First-principles data

An O atom (bonded to 2 In and 1 Zn; 3.92 Å from the defect) at an O vacancy holding two H (charge +2; as one H on metal and a hydroxyl; the missing O was bonded to 2 In and 1 Ga; nearest metals Ga at 1.7 Å, In at 2.0 Å, In at 2.4 Å, Ga at 3.3 Å and Zn at 3.8 Å) in low-density a-InGaZnO4 (ρ = 4.75 g/cm³) was studied in DFT (r2SCAN) (remark: not checked against measurements; a learned potential made the glass; without the cell's charged background, about 0.2 eV higher per unit of positive charge; with the core hole its sign may differ), where its O 1s binding energy shift in the initial-state approximation, relative to the O mean in the pristine film equals 0.31 eV and its initial-state chemical shift of the O 1s XPS binding energy from the same atom's defect-free value equals 0.42 eV.